Calculated properties

According to ωB97X-D3(BJ), the pre-reaction complex of the gas-phase ligand exchange Mo(CH3)3F3 + Al(CH3)3 → Mo(CH3)4F2 + Al(CH3)2F (singlet) has a r(Mo–F) of the scissile bond of 2.01 Å, a Mayer bond order for the molybdenum–fluorine bond that undergoes cleavage in the reaction of 0.45, a r(Al–C) of the scissile bond of 1.99 Å, a Mayer bond order for the aluminum–carbon bond that undergoes cleavage in the reaction of 1.00, a distance between the Mo and C atoms that become bonded in the reaction of 3.87 Å and a Mayer bond order for the molybdenum–carbon bond established in the course of the reaction of 0.00.